AlBr2I adsorbed on Al-terminated Al3Ta(110)
functional: rev-vdW-DF2
smallest bond length between Al of the adsorbate and Ta of the surface: 2.68 Å
shortest Al(adsorbate)–Al(surface) bond length: 2.89 Å
smallest bond length between Br of the adsorbate and Al of the surface: 2.67 Å
smallest bond length between I of the adsorbate and Al of the surface: 3.11 Å
Al–Br bond length in the adsorbate: 2.47 Å
Al–I bond length in the adsorbate: 2.70 Å